Computed values

## BaZnO2 (Cmcm), neutral Zn vacancy, 32-atom cell, from the pure elements
r2SCAN+D3(BJ)-ATM results
E_form: 4.9 eV

## Na2AgTlF6 (R3), neutral Tl interstitial, 30-atom cell, from the pure elements
PBEsol+D3 results
remark: doubtful: it includes the strain energy of another functional's geometry
E_form: 0.3 eV

## Ti2MnO4 (I4_1/amd, No. 141), neutral vacant titanium site, 28-atom host supercell, chemical potentials taken from the elemental phases
PBEsol results
E_form: 1.9 eV

## WSi2C3 (P3m1, No. 156), neutral vacant carbon site (next to 4 Si), 24-atom host supercell, chemical potentials taken from the elemental phases
TM results
E_form: 2.0 eV

## barium peroxide (BaO2) (Cmce, No. 64), neutral vacant barium site (site 1 of 2), 24-atom simulation cell, O-rich chemical potentials
PBEsol results
E_form: 0.9 eV

## Ti2LaSrO6 (Pmn2_1, No. 31), neutral strontium-on-lanthanum antisite defect, 40-atom host supercell, chemical potentials taken from the elemental phases
r2SCAN results
E_form: 0.2 eV

## Hg2Cd4S3Se3 (Pmm2, No. 25), neutral vacant cadmium site (site 4 of 4), 24-atom host supercell, chemical potentials taken from the elemental phases
HSE06 results
remark: doubtful: it includes the strain energy of another functional's geometry
E_form: 4.9 eV

## V15W (Cmmm), neutral V vacancy (site 4 of 7), 32-atom cell, W-rich
r2SCAN results
E_form: 2.9 eV

## Al5P2Sb3 (I-4m2), neutral Al-on-Sb antisite (site 2 of 2), 50-atom cell, from the pure elements
PBEsol+D3(BJ) results
remark: doubtful: it includes the strain energy of another functional's geometry
E_form: 2.8 eV

## Ga3InAu4Sr2 (P-4m2, No. 115), neutral native gold interstitial, 30-atom host supercell, chemical potentials taken from the elemental phases
MACE-MPA-0 (machine-learned potential) results
E_form: 0.6 eV

## Ca2PbI6 (P-31m), neutral I vacancy, 27-atom cell, from the pure elements
r2SCAN+rVV10 results
E_form: 3.5 eV

## HMnNiO3 (Cmc2_1, No. 36), neutral vacant nickel site, 24-atom host supercell, chemical potentials taken from the elemental phases
GAM results
remark: doubtful: it includes the strain energy of another functional's geometry
E_form: 1.2 eV

## PtSn3S4Se4 (P1, No. 1), neutral vacant selenium site (site 1 of 4), 24-atom host supercell, chemical potentials taken from the elemental phases
PET-OMAD-S+D3(BJ) (machine-learned potential) results
E_form: 1.5 eV

## SnAu5Y6 (Cmmm, No. 65), neutral vacant yttrium site (next to 7 Au, 1 Sn and 6 Y), 36-atom host supercell, chemical potentials taken from the elemental phases
r2SCAN results
E_form: 1.5 eV

## Nb2Te (P4/nmm, No. 129), neutral hydrogen interstitial defect, 24-atom simulation cell, Te-rich chemical potentials
rVV10 results
E_form: -0.2 eV

## BiSrBaF2 (I4mm, No. 107), neutral vacant barium site, 25-atom host supercell, chemical potentials taken from the elemental phases
PET-MAD-S 1.6 (machine-learned potential) results
E_form: 3.8 eV